Br₄IIn in C2/c / r2SCAN+rVV10 / calculated layer band gap: 2.32 eV / calculated layer least direct gap: 2.51 eV / calculated layer band gap with spin-orbit coupling: 2.22 eV
silver zinc gallium selenide AgZn₂GaSe₄ in I-42m, (110) surface, outermost layer Se, subsurface 2 Zn, from the bulk band edges / HSE / ionization energy: 6.28 eV
AsFHg₂O₄ in C2/c, Co substitutional on Hg, site 8f at 0.15 0.39 0.84, in equilibrium with the phases into which the crystal would decompose / r2SCAN with HSE06 band edges / formation energy with Fermi level in mid gap: 0.09 eV
AgCuIn2Se4 in I-4, (001) surface, ending in half a plane of Se over AgIn, from the bulk band edges / r2SCAN+rVV10 / electron affinity: 4.65 eV